Computed values

compound & space group & system & functional & remark & result \\
\hline
antifluorite AsRh$_{2}$ & - & - & DFT (r2SCAN) & - & ΔE$_{f}$ -0.5 eV per atom \\
B$_{4}$V & Pnnm & - & DFT (r2SCAN) & - & bulk elastic modulus 231 GPa \\
GeOZr$_{3}$ (010) surface & Cmcm & - & DFT (r2SCAN) & - & vacuum work function 3.5 eV \\
LiNi2Al4 & R-3m & wavelength: 800, thickness: 10 & DFT-PBEsol & - & CIELAB a* -1; color coordinate b* -18; C* (CIE L*C*h) 18; solar absorptance of a flat surface 32 %; light transmittance τ$_{v}$ of a layer of thickness 10 nm under daylight illumination 40 %; spectral width of the hyperbolic region 0.00 eV \\
Ge$_{2}$I$_{6}$Pb & R-3 & - & r2SCAN+rVV10 & - & ρ$_{calc}$ 5.44 g cm⁻³; decomposition energy (negative if stable) 7 meV/atom; E$_{coh}$ per atom 2.66 eV per atom \\
CsSnBi & C2221 & - & DFT (r2SCAN) & - & volume 44 A^3/atom \\
Fe$_{2}$O$_{3}$Pr$_{2}$Te$_{2}$ & I4/mmm & - & hybrid DFT (HSE06) & 4f levels left out & theoretical smallest direct band-gap energy E$_{g}$,dir 2.40 eV \\
Bi$_{12}$Mo$_{3}$O$_{36}$Te$_{2}$W & P1 & - & DFT (r2SCAN) & - & bulk elastic modulus 58 GPa \\